Simulation summary

- CH$_{3}$CN on N/Ti-terminated TiN(100): rev-vdW-DF2 (remark: this method missed its lab check on binding energies) adsorption free energy in the harmonic approximation at 200 °C and 10 Pa 0.43 eV, adsorption free energy in the harmonic approximation at 300 °C and 10 Pa 0.64 eV, adsorption free energy in the harmonic approximation at 400 °C and 10 Pa 0.86 eV
- a-Si$_{4}$O$_{5}$N$_{2}$, one Ar atom, at one cell's limiting aperture, a ring window of 7 Si, 3 N and 4 O atoms, centered 2.15 Å from the closest atom of the undeformed glass, nearest contact Ar–O 2.57 Å: r²SCAN+rVV10 (remark: a learned potential made the glass) length of the diffusive jump over the energy barrier 6.8 Å, largest net host-atom displacement for the hop across the barrier 0.2 Å, energy barrier for that single jump from its higher-energy side at coarser settings 0.95 eV, E$_{m}$ of that single hop from its lower-energy site (coarser settings) 1.36 eV